Simulation summary

crystal & functional & remark & ΔE_f (vs. Ir(s), CH4(g), H2(g)) [eV] \\
\hline
Ir(CH2CHCH) on the (100) surface of iridium & rev-vdW-DF2 & this method missed its lab check & 2.46 \\